DFT results

r2SCAN run on KNbB2O6 [Pmn21] finished: mh* along b = 1.8 m₀, hole effective mass along [001] = 2.3 m₀, m*h,a = 3.5 m₀
r2SCAN run on hexagonal Mg4Pt3Sr2 [P-62m] finished: ΔEf = -0.8 eV per atom
r²SCAN+rVV10 run on rhombohedral Bi2SrY [R-3m] finished: strontium 4d density of states at the Fermi energy per eV per strontium atom = 0.31, yttrium 4d density of states at the Fermi energy per eV per yttrium atom = 0.24, bismuth 6s density of states at the Fermi energy per eV per bismuth atom = 0.006, bismuth 6p density of states at the Fermi energy per eV per bismuth atom = 0.87
r2SCAN run on orthorhombic InPt4Ti [Cmcm] finished: abs. cross section per particle volume (small sphere in water, 400–700 nm) = 9.1 μm²/μm³, abs. cross section per particle volume (small sphere in water, 700–1350 nm) = 2.9 μm²/μm³
r2SCAN run on monoclinic As4HfSc2Ti [P2/m] finished: density of states at the Fermi level with spin-orbit coupling = 0.35 per eV per atom
r2SCAN run on trigonal Cs2F6Nb [P-3m1] finished: avg. Bader charge (Cs) = 0.94 e, avg. Bader charge (Nb) = 2.70 e, avg. Bader charge (F) = -0.76 e
r2SCAN run on triclinic EuNaO9P3 [P-1] finished: conduction-band effective mass = 0.51 m₀
r2SCAN run on tetragonal AgFe4Pd5 [P4/mmm] finished: iron 3d density of states at the Fermi energy per eV per iron atom = 0.94, palladium 4d density of states at the Fermi energy per eV per palladium atom = 0.25, silver 4d density of states at the Fermi energy per eV per silver atom = 0.076